Computed values

We ran ωB97M-V//ωB97X-D3(BJ) on dissociative ionization of gaseous W(C2H4)(CO)5 by electron impact to give W(C2H4)(CO)4 + CO⁺ + 2 e⁻ (remark: not checked against measurements) and found that its thermochemical threshold energy at 0 K is 15.75 eV.
We ran ωB97M-V//ωB97X-D3(BJ) on the gas-phase DI channel e⁻ + TaHCl4 → 2e⁻ + TaHCl3⁺ + Cl (remark: not checked against measurements) and found that its thermochemical threshold energy at 0 K is 11.31 eV.
When the gas-phase dissociative electron attachment e⁻ + MoO2(OH)2 → MoO2(OH)⁻ + OH is calculated with B2GP-PLYP-D3(BJ)//ωB97X-D3(BJ) (remark: not checked against measurements), the thermochemical threshold energy at 0 K is 2.89 eV.
When the gas-phase ion-pair formation e⁻ + SiMe3Cl → SiMe2Cl⁺ + CH3⁻ + e⁻ is calculated with ωB97M-V//ωB97X-D3(BJ) (remark: not checked against measurements), the thermochemical threshold energy at 0 K is 10.55 eV.
We ran ωB97M-V//ωB97X-D3(BJ) on the reaction NbO(OH)(g) + e⁻ → NbO⁺(g) + OH⁻(g) + e⁻ (remark: not checked against measurements) and found that its thermochemical threshold energy at 0 K is 9.97 eV.
When the gas-phase DI channel e⁻ + GeBrI2 → 2e⁻ + GeBrI⁺ + I is calculated with r²SCAN-D4//ωB97X-D3(BJ) (remark: not checked against measurements), the thermochemical threshold energy at 0 K is 10.28 eV.
We ran PBE0-D3(BJ)//ωB97X-D3(BJ) on the gas-phase ion-pair formation e⁻ + CF3CHFCHF2 → CHF2CHF⁻ (as loosely held pieces) + CF3⁺ + e⁻ (parent molecule: 1,1,1,2,3,3-hexafluoropropane) (remark: not checked against measurements) and found that its thermochemical threshold energy at 0 K is 11.18 eV.
We ran B2GP-PLYP-D3(BJ)//ωB97X-D3(BJ) on dissociative ionization of gaseous BrF3 into BrF2 + F⁺ + 2 e⁻ by electron impact (remark: not checked against measurements) and found that its thermochemical threshold energy at 0 K is 19.61 eV.
We ran PBE0-D3(BJ)//ωB97X-D3(BJ) on F⁻ production by DEA to gas-phase IrOF with IrO as the neutral fragment (remark: not checked against measurements; a ground state's spin is unsure) and found that its thermochemical threshold energy at 0 K is 1.78 eV.
When O⁻ production by DEA to gas-phase MoO2H2 with Mo(O)H2 as the neutral fragment is calculated with B2GP-PLYP-D3(BJ)//ωB97X-D3(BJ) (remark: not checked against measurements), the thermochemical threshold energy at 0 K is 5.44 eV.
When the gas-phase dissociative ionization e⁻ + IrCp(PMe3) → Ir(PMe3) + Cp⁺ + 2 e⁻ is calculated with PBE0-D3(BJ)//ωB97X-D3(BJ) (remark: not checked against measurements), the thermochemical threshold energy at 0 K is 11.43 eV.
When the gas-phase dissociative electron attachment e⁻ + (SiMe2OMe)2O → CH3OSi(CH3)2OSi(CH3)2OCH2⁻ (rearranged) + H (parent molecule: 1,3-dimethoxytetramethyldisiloxane) is calculated with r²SCAN-D4//ωB97X-D3(BJ) (remark: not checked against measurements), the thermochemical threshold energy at 0 K is 2.51 eV.
We ran PBE0-D3(BJ)//ωB97X-D3(BJ) on the gas-phase DI channel e⁻ + GaF3(CO) → 2e⁻ + GaF2(CO)⁺ + F (remark: not checked against measurements) and found that its thermochemical threshold energy at 0 K is 13.39 eV.
We ran ωB97M-V//ωB97X-D3(BJ) on the gas-phase ion-pair formation e⁻ + In(CH2tBu)Cl2 → InCl2⁻ + CH2tBu⁺ (rearranged) + e⁻ (remark: not checked against measurements) and found that its thermochemical threshold energy at 0 K is 5.75 eV.
We ran B2GP-PLYP-D3(BJ)//ωB97X-D3(BJ) on the gas-phase dissociative ionization e⁻ + GaH2F → GaHF⁺ + H + 2 e⁻ (remark: not checked against measurements) and found that its thermochemical threshold energy at 0 K is 11.18 eV.
We ran CCSD(T)//ωB97X-D3(BJ) on gas-phase dissociative electron capture by La(SiH3)3 to give SiH3 and the rearranged La(SiH3)2⁻ anion (remark: not checked against measurements) and found that its thermochemical threshold energy at 0 K is 0.53 eV.
When Cl⁻ production by DEA to gas-phase InCl2(OCH2CF3) with InCl(OCH2CF3) as the neutral fragment is calculated with ωB97M-V//ωB97X-D3(BJ) (remark: not checked against measurements), the thermochemical threshold energy at 0 K is 0.20 eV.
When gas-phase dissociative attachment (e + Mn(OAc)2 → OAc⁻ + Mn(OAc)) is calculated with B2GP-PLYP-D3(BJ)//ωB97X-D3(BJ) (remark: not checked against measurements), the thermochemical threshold energy at 0 K is 1.67 eV.
We ran CCSD(T)//ωB97X-D3(BJ) on the gas-phase ion-pair formation e⁻ + TiHF → TiF⁺ + H⁻ + e⁻ (remark: not checked against measurements) and found that its thermochemical threshold energy at 0 K is 9.10 eV.
We ran ωB97M-V//ωB97X-D3(BJ) on the gas-phase dissociative electron attachment e⁻ + IrOBr3 → IrOBr2 + Br⁻ (remark: not checked against measurements) and found that its thermochemical threshold energy at 0 K is -1.65 eV.
When dissociative ionization of gaseous SnFCl into SnCl + F⁺ + 2 e⁻ by electron impact is calculated with CCSD(T)//ωB97X-D3(BJ) (remark: not checked against measurements), the thermochemical threshold energy at 0 K is 22.44 eV.
We ran r²SCAN-D4//ωB97X-D3(BJ) on the gas-phase ion-pair formation e⁻ + Hf(NH2)(NMe2)2 → Hf(NH2)(NMe2)⁺ + NMe2⁻ + e⁻ (remark: not checked against measurements) and found that its thermochemical threshold energy at 0 K is 9.29 eV.
When the gas-phase dissociative ionization e⁻ + pyrrolidine → C4H8N⁺ (SMILES [CH]1CCCN1) + H + 2 e⁻ is calculated with ωB97M-V//ωB97X-D3(BJ), the thermochemical threshold energy at 0 K is 9.02 eV.
We ran ωB97M-V//ωB97X-D3(BJ) on dissociative ionization of gaseous CuCl(NH2) by electron impact to give CuCl + NH2⁺ + 2 e⁻ (remark: not checked against measurements; the double hybrid and the other functionals disagree) and found that its thermochemical threshold energy at 0 K is 13.38 eV.